When RbKCdSi (Amm2) is calculated with r2SCAN0, the calculated band gap E_g is 1.1 eV.
We ran HISS on the (11-20) surface of Cs2K2HgSb2 (R-3m) (12.2 Å film) and found that its calculated direct band gap is 1.248 eV.
We ran MACE-MPA-0+D3(BJ) (machine-learned potential) on As4Bi4S3Se8Te (Pm) and found that its bulk elastic modulus is 21 GPa.
When substitutional Lu on the Sn site in S2Sn (I41/amd) (1-in-8 replacement) is calculated with DD-RSH-CAM, the calculated widest gap in the density of states around E_F is 1.677 eV and the calculated electronic gap between occupied and empty levels is 0.000 eV. As measured, undoped S2Sn (hexagonal, P-3m1) has a band gap of 2.3 eV.
We ran DFT-PBEsol on Au substituting for Mn in L12 MnNi3 (Pm-3m) (1 in 8) and found that its substitution energy is 1.0 eV.
When O12Sc6Ta (R-3) is calculated with DFT-r2SCAN, the average DOS within approximately ±0.4 eV of the Fermi level is 0.584 states/eV per atom.
We ran BLYP+D3(BJ) on the (100) surface plane of Ca2Cl5Rb (Immm) (4.2 Å thick film) and found that its electron affinity is 1.1 eV.
We ran HISS on the (010) surface plane of Cl3RbSn (Amm2) (11.4 Å thick film) (remark: doubtful: the cells may differ in a second way, such as a distortion that only some of them made, so their differences needn't come from the stated change) and found that its calculated direct band gap is 3.426 eV.
When a neutral Tl antisite on the Sc site in BSc3Tl (Pm-3m) (simulation box of 35 atoms) is calculated with DFT-r2SCAN, the average DOS within approximately ±0.4 eV of the Fermi level is 0.651 states/eV per atom.
We ran DFT-HSE06 on the (110) surface of HfPd2Ag (P4/mmm) (7.2 Å film) and found that its calculated band gap E_g is 0.0 eV.
When the (110) surface plane of BCs3P2 (C2/c) (19.8 Å thick film) is calculated with DFT (LDA), the ionisation energy is 2.2 eV.
When As2CaLaPd2 (P-3m1) is calculated with optB88-vdW, the average DOS within approximately ±0.4 eV of the Fermi level is 0.360 states/eV per atom.
When substitutional P on the O site (site 2 of 4) in O4ScTa (Pmn21) (1-in-16 replacement) is calculated with DFT-r2SCAN, the cell length a is 3.906 Å, the b is 6.186 Å, the c lattice constant is 9.380 Å and the mean distance between the dopant and its 2 nearest neighbours is 2.520 Å.
When the (11-20) surface of TaFeB4 (P6/mmm) (7.7 Å film) is calculated with PBEsol+DMFT, the calculated band gap E_g is 0.0 eV.
When the (110) surface plane of MoPd8 (I4/mmm) (11.6 Å thick film) is calculated with PET-OMAD-S (machine-learned potential), the γ_surf is 1.6 J m-2.
When the (100) surface plane of Mg2N2Zn (I4/mmm) (7.8 Å thick film) is calculated with DFT-PBEsol (remark: doubtful), the E_vac − E_F is 3.9 eV.
When substitutional Ga on the B site (6-fold site) in B3Ru2 (P63/mmc) (1-in-24 replacement) is calculated with SCAN+rVV10, the average DOS within approximately ±0.4 eV of the Fermi level is 0.224 states/eV per atom.
When UAu2Al2 (Cmme) is calculated with DFT-PBEsol (remark: not the ground state; doubtful: the k-mesh, or the interpolation on it, may be too coarse), the cell length a is 5.994 Å and the b is 6.086 Å.
When the (100) surface plane of NbScSi (P4/nmm) (5.8 Å thick film) is calculated with DFT-r2SCAN, the γ_surf is 2.1 J m-2.
When the (100) surface plane of CaCs2I4 (I4/mmm) (15.1 Å thick film) is calculated with r2SCAN+D3(BJ), the ionisation energy is 5.7 eV.
We ran PET-OMat-S (machine-learned potential) on Mg7In2Ga2 (C2/m) and found that its G_H is 12.31 GPa, its E_VRH is 33.45 GPa, its Hill-averaged Poisson ratio is 0.359, its longitudinal sound velocity v_l (polycrystalline) is 3.914 km/s, its transverse wave speed c_T in a polycrystalline solid is 1.837 km/s and its elastic Debye temperature θ_D is 218.7 K.
We ran HSE12s on MgGa (P-1) and found that its average DOS within approximately ±0.4 eV of the Fermi level is 0.278 states/eV per atom.
We ran vdW-DF3-opt2 on substitutional Sn on the As site in As3Sb3Sc10 (P-62m) (1-in-6 replacement) (remark: doubtful: it includes the strain energy of another functional's geometry) and found that its substitution energy is 1.0 eV.
When a (110)-oriented slab of AsGa2P (thickness ~10 Å, N replacing the outermost As atoms) is calculated with HISS (remark: doubtful: the cells may differ in a second way, such as a distortion that only some of them made, so their differences needn't come from the stated change), the calculated band gap E_g is 1.1 eV.